Simulation summary

[CCSD(T)//ωB97X-D3(BJ)] gas-phase ion-pair formation e⁻ + GaMe2(AsH3) → GaMe(AsH3)⁺ + CH3⁻ + e⁻ (remark: not checked against measurements): thermodynamic threshold (T = 0 K) = 8.56 eV
[rev-vdW-DF2] substitutional Zn (Ru site, 4.2 Å deep) in Ru/Si-terminated RuSi(110) (CsCl prototype): perpendicular height of zinc measured from the outermost atoms of the clean surface = -4.19 Å, distance of Zn from the ideal lattice position = 0.06 Å, closest zinc–silicon contact distance = 2.60 Å, closest zinc–ruthenium contact distance = 2.79 Å, Bader charge on Zn = 0.26 e, greatest distance moved by a host atom = 0.12 Å
[RPBE//rev-vdW-DF2] HCHO adsorbed on Si-terminated ZrSi2(021) (axes c < a < b) (remark: the same calculation in rev-vdW-DF2 missed its lab check on binding energies): harmonic Gibbs free energy of adsorption at 10 Pa and 200 °C = 0.05 eV, harmonic Gibbs free energy of adsorption at 10 Pa and 300 °C = 0.31 eV, harmonic Gibbs free energy of adsorption at 10 Pa and 400 °C = 0.56 eV
[ωB97M-V//ωB97X-D3(BJ)] gas-phase ligand exchange ScCp3 + Al(CH3)3 → Sc(CH3)Cp2 + Al(CH3)2Cp (remark: not checked against measurements): TS enthalpy at 298 K relative to separated reactants (singlet pathway, step 1 of 2) = -7.6 kJ mol⁻¹
[transition-state theory on r2SCAN+rVV10 (no better than guessing on published processes)] amorphous Si3N4 with 4.3 NH2 and 4.3 NH per nm² versus amorphous SiO2 with 4.1 OH per nm², initial uptake of MoCl5 after the inhibitor (dimethylamino)trimethylsilane (100 Pa; a full layer wherever it stays), precursor at 10 Pa (remark: this method missed its lab check on sticking probabilities; first steps on ideal surfaces, not a film's selectivity; one patch of a glass that a learned potential made; the slab has a lower form; this approach missed its lab check on selectivity): log10 of the ratio of the uptake rate on Si₃N₄ to that on SiO₂ at 250 °C = 16.2
[harmonic transition-state theory on optB88-vdW//rev-vdW-DF2] decomposition CH₃CCH* → CH₃CC* + H* over MnP-structured RhSi (011), Si termination, axes b < a < c (remark: the same calculation in rev-vdW-DF2 missed its lab check on barriers): 200 °C forward rate constant, log10(k/s⁻¹) = 0.8, 300 °C forward rate constant, log10(k/s⁻¹) = 3.0, 400 °C forward rate constant, log10(k/s⁻¹) = 4.5, common logarithm of the rate constant of the back reaction in s⁻¹ per site, at 300 °C and unit coverages = 7.5, log10 of the reactive uptake coefficient per gas-surface collision at T = 300 °C = 0.0
[harmonic transition-state theory on r2SCAN+rVV10//rev-vdW-DF2] decomposition of adsorbed CH₂NH to adsorbed CH₂ and adsorbed NH on the Cu(111) surface (remark: the same calculation in rev-vdW-DF2 missed its lab check on barriers): 200 °C forward rate constant, log10(k/s⁻¹) = -1.0, 300 °C forward rate constant, log10(k/s⁻¹) = 1.1, 400 °C forward rate constant, log10(k/s⁻¹) = 2.7, common logarithm of the rate constant of the back reaction in s⁻¹ per site, at 300 °C and unit coverages = 5.4, log10 of the reactive uptake coefficient per gas-surface collision at T = 300 °C = -7.3
[ωB97M-V without VV10//ωB97X-D3(BJ)] gaseous TeH, name: tellurium monohydride (remark: not checked against measurements): mean static electronic polarisability = 6.15 Å^3
[DD-PBE0 on HSE06 geometries] beta-Si₃N₄, V_N-Hᵢ pair, charge +1, spin 1/2, on the N site with 3 Si at a mean 1.73 Å, about Cs symmetry, nucleus: H with 1 Si at 1.54 Å, part of the defect, 2.18 Å from the atom with the most spin (remark: this charge is never the stable one): ¹H isotropic hyperfine coupling constant = 57.6 MHz, ¹H anisotropic hyperfine constant b (A∥ = a + 2b) = 23.4 MHz, Voronoi spin population of the atom = 0.210 electrons
[DFT (PBEsol)] AlN(0001), with three F for every four top Al atoms, band of the Al-F stretch of F bonded to Al (3 modes per cell), 1.0 nm² surface cell (remark: the slab has an unscreened polarization field): mean length of the bonds involved in the stretch = 1.682 Å
[r2SCAN+rVV10] S on W's site in free-standing monolayer WS2 (2H) under 2% biaxial tension (remark: not checked against measurements): formation energy when neutral (from α-S and bcc W) = 5.75 eV, energy of formation when neutral, tungsten-rich environment = 7.00 eV, energy of formation when neutral, sulfur-rich environment = 3.24 eV
[ωB97M-V//r2SCAN+rVV10] fluorinated m-ZrO₂(-111) with 18.0 F/nm², reaction Zr* + 4 F* + 3 C2H6(g) → Zr vacancy + ZrF(C2H5)3(g) + 3 HF(g) at a top Zr atom (originally bonded to already come out onto the surface, 6.4 Å from its site, and has 6 F), reconstructed surface, 1.33 nm² cell (remark: r2SCAN+rVV10 missed its lab check on which materials etch; the surface has many rebuilt forms, and lower ones may exist; the surface is metastable, as it has a lower form): overall reaction energy per removed atom = 10.05 eV
[rev-vdW-DF2] Mo(N(CH3)2)3(NH) adsorbed on Mo/N-terminated β-Mo2N(001) (remark: this method missed its lab check): E_f (vs. Mo(s), CH₄(g), NH₃(g), H₂(g)) = 2.20 eV
[r2SCAN+rVV10] α-cristobalite SiO₂(101) slab with single (Q3) silanols at a coverage of 4.9 nm⁻², C atom (in C4H11NSi; bonded to 3 H and Si; one of 2 alike) of the adsorbed product of the step O-SiMe2(NMe2)* + H → O-SiMe2(NMeCH2)* + H2 (earlier: SiMe2(NMe2)2 binds at O-H and loses NMe2 as HNMe2), at a coverage of 0.61/nm² (remark: the product may have lower forms): length of the C–H bond = 1.09 Å, length of the C–Si bond = 1.85 Å, height along the surface normal, measured from the adsorbate-free slab's topmost heavy atom = 2.7 Å
[r2SCAN + Boltzmann transport with a constant mean free path] NiAs-type ScTe, r2SCAN-relaxed structure (remark: this method missed its lab check; without dispersion, so weakly bound layers or chains may lie too far apart; so anisotropic that a polycrystal's value can lie far from the mean): ordinary low-field Hall coefficient RH for B ∥ a at 295 K (negative for electrons) = -2.46 ×10⁻¹⁰ m³/C, weak-field ordinary Hall constant at 295 K for a c-axis field (positive if hole-like) = 10.6 ×10⁻¹⁰ m³/C, ordinary ⟨RH⟩ (295 K, B → 0, orientation average) = 1.88 ×10⁻¹⁰ m³/C
[optB88-vdW//rev-vdW-DF2] cleavage of hydrogen from surface-bound CHNH₂, with CNH₂ and H both staying adsorbed, on NbSi₂(10-12) terminated by silicon (remark: not checked against measurements; the surface itself rearranges): reaction energy with each species adsorbed separately = 0.00 eV
[rev-vdW-DF2] the reaction Rh(EtCp)(CO)2* + O* → Rh(cyclo[C(CHCH3)CHCHCHCH])(CO)2* + OH* on Rh(111) (remark: this method missed its lab check; the barrier may be too low, as DFT didn't follow the whole path): activation energy relative to the separately adsorbed reactants = 0.93 eV
[DFT (r2SCAN)] a-InGaZnO (In:Ga:Zn = 2:1:2), O atom (bonded to 1 In, 1 Ga and 2 Zn; 3.12 Å from the defect) at interstitial H (charge -1; as a hydroxyl; nearest metals Ga at 2.5 Å, Ga at 2.6 Å, Zn at 2.7 Å, Zn at 2.7 Å and Zn at 3.0 Å) (remark: not checked against measurements; a learned potential made the glass; it may ionize in a larger cell; metals trap two of the electrons, and in HSE06 such forms are almost never as stable as charge +1; includes a lasting rearrangement of the glass; without the cell's charged background, about 0.2 eV higher per unit of positive charge; with the core hole its sign may differ): initial-state O 1s binding energy relative to the average for oxygen in the defect-free film = 0.06 eV, defect-induced initial-state shift in the O 1s binding energy of the same atom = -0.14 eV
[HSE06 on r2SCAN geometries] P-doped 4H-SiC (P6₃mc, 1.0×10²¹ cm⁻³, 2.08% of C sites substituted), neutral impurity under periodic boundary conditions, hexagonal-layer site surrounded by 4 Si, site-symmetry group 3m, cell held at the undoped r2SCAN lattice, without spin-orbit coupling (remark: this method missed its lab check; another form is close in energy, and other methods may prefer it): Fermi level position above the VBM = 3.336 eV, electron Drude effective mass = 0.429 m0, unscreened Drude plasma energy = 1.80 eV
[r2SCAN+rVV10//rev-vdW-DF2] SiH adlayer on the W(110) surface, supercell area of 1.14 nm²: average formation energy per adsorbate at a coverage of 14.1 nm⁻², relative to gas-phase SiH₄ and H₂ = -1.20 eV
[DFT (PBEsol)] Hf₀.₅Zr₀.₅O₂:Si (Pca2₁, Si on 6.25% of cation sites), epitaxially strained to the (001) plane of the polar phase at +1% biaxial strain, in its own lowest-energy orientation, single Hf₁₅Zr₁₅Si₂O₆₄ SQS (remark: not checked against measurements): calculated bandgap (counting any defect levels) = 3.97 eV
[DFT (LDA)] wurtzite Al0.67Sc0.33N with Si on 6.25% of the cation sites and compensating vacancies on 2.08% of the cation sites, stress-free, one quasi-random Al28Sc16Si3N48 cell: √(C33^D/ρ) = 8.37 km/s
[RPBE on rescaled PBEsol geometries] Co [P63/mmc], free-standing 1.27 nm diameter [2-1-10] nanowire, 30 atoms per repeat, 300 K, current along the wire (remark: not checked against measurements; the k-mesh may miscount a channel): Sharvin conductance at a Fermi-level offset of -0.2 eV = 18.0 G₀, Sharvin conductance at a Fermi-level offset of -0.1 eV = 20.2 G₀, Sharvin conductance at a Fermi-level offset of +0.1 eV = 21.8 G₀, Sharvin conductance at a Fermi-level offset of +0.2 eV = 22.4 G₀
[transition-state theory on RPBE//r2SCAN+rVV10] Pt(111) whose terrace holds 8.4 F atoms per nm², etch step *PtF3 + *F → PtF4(g) (the Pt is an adatom, and takes F from the terrace), 1.07 nm² supercell (remark: not checked against measurements; a higher saddle may lie on the way; its electronic state is in doubt; the products lie above the transition state): base-10 logarithm of the rate constant over the barrier, in s⁻¹, at 25 °C = 4.0, base-10 logarithm of the rate constant over the barrier, in s⁻¹, at 250 °C = 7.6, base-10 logarithm of the rate constant over the barrier, in s⁻¹, at 600 °C = 9.5